Within ωB97X-D3(BJ), gaseous NbCl2⁺ (triplet, cation of: niobium dichloride) is found to have a harmonic vibrational wavenumber (mode 1 of 3, in increasing order) of 84 1/cm, a harmonic vibrational wavenumber (mode 2 of 3, in increasing order) of 476 1/cm and a harmonic vibrational wavenumber (mode 3 of 3, in increasing order) of 502 1/cm.

Within DFT-HSE06, a Zr atom (bonded to 7 O at 1.96 to 2.41 Å; 0.3 Å into the amorphous SiO2 from the SiO2/ZrO2 interface nearest the channel's lower face) in a stack of ZrO2/SiO2 gate stack on Si(001) (remark: one small model of the interface) is found to have an IAO-derived net atomic charge q(Zr) in the ground state of 1.66 e.

Within DFT-r2SCAN, the complex formed by a carbon atom occupying an aluminum lattice site and an oxygen self-interstitial (C(Al)–O(i)) in alpha-Al2O3 (R-3c) (charge -1, C1 symmetry, local vibrational mode: the 3rd highest of 3) (remark: its lab check passed, but had no case like this) is found to have a change in harmonic wavenumber when the defect's carbon-12 atom is replaced by carbon-13 of -8.5 1/cm and an isotopic shift in harmonic frequency when the defect's ¹⁶O is replaced by ¹⁸O of -8.7 1/cm.

CCC/Mo5Si3(110) (Si-terminated) was studied in RPBE//rev-vdW-DF2 (remark: the same calculation in rev-vdW-DF2 missed its lab check), where its ΔEf [CH4(g)/H2(g) reference] equals 5.81 eV.

Within DFT-r2SCAN, a Zn atom (bonded to 4 O at 1.89 to 1.96 Å) in reduced-density amorphous InGaZnO4 (ρ = 4.75 g cm⁻³) (defect-free, quenched sample 5) (remark: such values missed their lab check; a learned potential made the glass) is found to have an electric quadrupole interaction constant C_Q(⁶⁷Zn) of 9.8 MHz and a quadrupole asymmetry parameter η of 0.42.

The complex formed by an indium atom occupying a zinc lattice site and a zinc vacancy (InZn–VZn) in ZnO (charge +1, spin 1, about Cs symmetry, nucleus: Zn with 4 O at 1.94 to 2.00 Å, 2.0 Å from the atom with the most spin, mean of 2 alike, the higher in isotropic coupling's size of 2 such) was studied in DFT-HSE06 (remark: the isotropic part lacks core polarization), where its ⁶⁷Zn principal hyperfine coupling constant (smallest in magnitude) equals -8.57 MHz, its ⁶⁷Zn HFC tensor eigenvalue of intermediate magnitude equals -9.12 MHz and its ⁶⁷Zn principal hyperfine coupling constant (largest in magnitude) equals -11.7 MHz.

Within transition-state theory on rev-vdW-DF2//r2SCAN+rVV10, the reaction O-H* + Ta(NMe2)5 → O-Ta(NMe2)4* + HNMe2 (Ta(NMe2)5 = pentakis(dimethylamido)tantalum) at a full inhibitor layer of (dimethylamino)trimethylsilane (bound by SiMe3(NMe2) + H* → SiC3H9* + C2H7N; 2.8 per nm²) on amorphous SiO2 with 4.1 OH per nm² (1.45 nm² cell, gas at 10 Pa) (remark: not checked against measurements; a higher saddle may lie on the way; one patch of a glass that a learned potential made; the slab has a lower form; with estimated vibrations) is found to have a log₁₀ of the net reaction rate per surface site (s⁻¹) at 150 °C, side reactions ignored of -40.3, a log₁₀ of the net reaction rate per surface site (s⁻¹) at 250 °C, side reactions ignored of -33.4 and a log₁₀ of the net reaction rate per surface site (s⁻¹) at 350 °C, side reactions ignored of -28.7.

the splitting of a free ZnCl(NC4H8) molecule into neutral Zn(NC4H8) and Cl fragments (ligand: pyrrolidino) was studied in B2GP-PLYP-D3(BJ)//ωB97X-D3(BJ) (remark: not checked against measurements), where its bond dissociation energy at 0 K equals 4.52 eV.

Zr5Sn3Si (P63/mcm) (r2SCAN structure) was studied in DFT-PBEsol, where its ballistic-limit conductance per cross-sectional area, current crossing the (0001) plane equals 0.437 ×10¹⁵ S/m², its ballistic-limit conductance per cross-sectional area, current crossing the (10-10) plane equals 0.229 ×10¹⁵ S/m², its ballistic-limit conductance per cross-sectional area, current crossing the (11-20) plane equals 0.235 ×10¹⁵ S/m² and its ballistic-limit conductance per cross-sectional area, current crossing the (10-11) plane equals 0.387 ×10¹⁵ S/m².

An oxygen vacancy (VO) in cubic Y2O3 (Ia-3) (charge -1, spin 1/2, about C1 symmetry, nucleus: Y with 6 O at 2.25 to 2.34 Å, 3.85 Å from the atom with the most spin) was studied in DFT-HSE06, where its net unpaired spin inside the atomic Voronoi polyhedron equals 0.075 electrons, its net s-electron spin within the atom's projector augmented-wave sphere equals 0.003 electrons, its p-orbital spin population in the atom's PAW sphere equals 0.007 electrons, its d contribution to the site's PAW-sphere spin magnetisation equals 0.042 electrons and its f-electron spin density integrated over the atomic PAW sphere equals 0.002 electrons.

the gas-phase dissociation TaO(OMe) → TaO + OCH3 was studied in CCSD(T)//ωB97X-D3(BJ) (remark: not checked against measurements), where its bond dissociation energy at 0 K equals 4.65 eV.

Hf0.5Zr0.5O2 in the tetragonal P42/nmc structure with Gd replacing 6.25% of the cations, charge-balanced by vacancies on 1.56% of the O sites (clamped to the polar phase's (001) plane at 0% biaxial strain, in its own lowest orientation, one quasi-random Hf15Zr15Gd2O63 cell) was studied in DFT-PBEsol (remark: not checked against measurements; the tetragonal cell is distorted, and is tetragonal only on average), where its mean electronic dielectric constant equals 5.25.